Simulation summary

formula	symmetry	system	functional	result	observed
SnSeO4	Pnma	-	revPBE	calculated largest eigenvalue gap in the neighborhood of the Fermi level 2.769 eV; calculated ε(lowest unoccupied) − ε(highest occupied) 2.769 eV	-
Ge (germanium)	-	Cu_i (q = 0) defect, calculated in a cell of 32 atoms	DFT (PBE)	maximum host-atom displacement 0.060 angstrom	-
Ta2N (tantalum heminitride)	P-31m	-	DFT (PBE)	density of states within about 0.4 eV of the Fermi energy 0.370 states/eV per atom; G_Hill 150.2 GPa; Young's modulus (Voigt–Reuss–Hill average) 383.0 GPa; c11 471.7 GPa; c12 173.1 GPa; c13 197.5 GPa	Ta2N (P63/mmc): Young's modulus = 350 GPa (as-sputtered, less dense than annealed film, on sapphire, nanoindentation)
β-gallium sesquioxide	C2/m	(100) face, d_slab = 17.7 Å	HSE06@PBE	ionization potential 8.3 eV	-
Cd3ZnSeTe3	R3m	-	hybrid DFT (HSE06)	calculated largest eigenvalue gap in the neighborhood of the Fermi level 1.230 eV; calculated ε(lowest unoccupied) − ε(highest occupied) 1.230 eV	-
Ta2W2CN3	Imm2	(100) face, d_slab = 4.4 Å	DFT (r2SCAN)	surface energy σ 3.3 J m⁻²	-
Hf2SnGeO8	Immm	-	DFT (PBE)	mean electronic dielectric constant ε∞ 4.621; directionally averaged long-wavelength refractive index 2.150	-
Mn2CoNiP2	Pmn21	-	MACE-MPA-0 (machine-learned potential)	V/N 11 Å3/atom	-
MgCd2Te3	P3m1	(11-20) surface, 7.0 Å film	DFT (PBE)	surface energy σ 0.3 J m⁻²	-
InGa5Te5Se	Cm	-	PBE+D3(BJ)	mean layer spacing 7.333 angstrom	-
Sr2TiTaO6	I4/m	Nb_Ta defect, 1/4 substitution	DFT (PBEsol)	substitution energy 0.3 eV	-
Hg2Zn3S4Se	Imm2	-	PET-OMAD-S (machine-learned potential)	V/N 22 Å3/atom	-
Hf3Zr3N4	Cm	O_N defect (site 4 of 4), with 25% oxygen	WC	density of states within about 0.4 eV of the Fermi energy 0.454 states/eV per atom	-
CoNiGeSi	P21/m	-	DFT (PBEsol)	density of states within about 0.2 eV of the Fermi energy 0.368 states/eV per atom	-
TaMo2	Cmcm	(001) face, d_slab = 11.2 Å	WC	calculated band gap 0.0 eV	-
TiVO4	Pmn21	(100) face, d_slab = 5.8 Å	DFT (PBE)	density of states within about 0.2 eV of the Fermi energy 0.235 states/eV per atom; DOS spin polarization near EF 98.25 %; largest on-site spin moment 0.792 μB	-
CaSrF4	R-3m	(11-20) face, d_slab = 7.9 Å	DFT (PBEsol)	conduction band minimum below the vacuum level 0.9 eV	-
WSeTe	P63mc	isolated sheet, layer count 3	HSE03	calculated minimum direct energy gap 0.226 eV	-
hcp Zn	P63/mmc	(0001) surface, 20.9 Å film	DFT (PBEsol)	surface energy σ 0.5 J m⁻²	surface energy = 0.575 J/m² (hcp, single crystal, (0001) face, cleavage)
HfSnO4	F-43m	-	DFT (PBE)	a-axis length 8.964 angstrom	-
Bi2ScSbSe2Te4	-	sheet	DFT (PBE)	a-axis length 4.238 angstrom; lattice parameter b 7.418 angstrom; thickness between the outermost atoms 7.276 angstrom	-
β-Ge3N4	P63/m	-	revPBE+D3(BJ)	formation energy from the elements -0.1 eV/atom	Ge3N4 (phase not stated): formation enthalpy = -15.7 kcal/mol (298 K)
monoclinic zirconium(IV) oxide	P21/c	(001) face, d_slab = 7.8 Å	DFT (PBEsol)	ionization potential 7.2 eV	-
AgCuSn	I4/mmm	-	DFT (PBEsol)	formation energy from the elements 0.0 eV/atom	-